First-principles data

We ran r2SCAN+rVV10 on the (0 0 1) surface of β-VO(PO4) and found that its semilocal IP is 7.89 eV and its depth of the conduction band minimum below the vacuum level in semilocal DFT is 5.86 eV.
When the (10-11) surface of CdAs2O6 [P-31m] is calculated with r2SCAN+rVV10, the semilocal IP is 8.51 eV and the depth of the conduction band minimum below the vacuum level in semilocal DFT is 5.43 eV.
We ran r2SCAN+rVV10 on the (100) surface of defect chalcopyrite CdAl2Te4 [I-4] and found that its semilocal IP is 6.16 eV and its depth of the conduction band minimum below the vacuum level in semilocal DFT is 4.06 eV.
When the (0001) surface of ZnCl2 [R-3m] is calculated with r2SCAN+rVV10, the semilocal IP is 8.08 eV and the depth of the conduction band minimum below the vacuum level in semilocal DFT is 3.25 eV.
We ran r2SCAN+rVV10 on the (1 0 0) surface of MgIn2Se4 [I-4] and found that its semilocal IP is 6.86 eV and its depth of the conduction band minimum below the vacuum level in semilocal DFT is 4.96 eV.
When the (100) surface of TlAl2AsS2 [P-4m2] is calculated with r2SCAN+rVV10, the semilocal IP is 5.27 eV and the depth of the conduction band minimum below the vacuum level in semilocal DFT is 3.79 eV.
When the (1 1 0) surface of zinc-blende BeTe is calculated with r2SCAN+rVV10, the semilocal IP is 5.44 eV and the depth of the conduction band minimum below the vacuum level in semilocal DFT is 3.15 eV.
When the (1 0 0) surface of UO2(SeO3) [P21/m] is calculated with r2SCAN+rVV10, the semilocal IP is 7.28 eV and the depth of the conduction band minimum below the vacuum level in semilocal DFT is 4.88 eV.
We ran r2SCAN+rVV10 on the (1 0 0) surface of TlSbO2 [P21/m] and found that its semilocal IP is 5.14 eV and its depth of the conduction band minimum below the vacuum level in semilocal DFT is 2.79 eV.
We ran r2SCAN+rVV10 on the (1 0 0) surface of B1 TlCl and found that its semilocal IP is 5.28 eV and its depth of the conduction band minimum below the vacuum level in semilocal DFT is 2.77 eV.
When the (11-20) surface of rhombohedral BN (atoms: as cut) is calculated with r2SCAN+rVV10, the semilocal IP is 6.96 eV and the depth of the conduction band minimum below the vacuum level in semilocal DFT is 2.30 eV. In the lab, BN (cubic, F-43m) shows an electron affinity of -0.3 eV.
We ran r2SCAN+rVV10 on the (1 1 1) surface of Li2PdCl6 [Fddd] and found that its semilocal IP is 7.80 eV and its depth of the conduction band minimum below the vacuum level in semilocal DFT is 6.21 eV.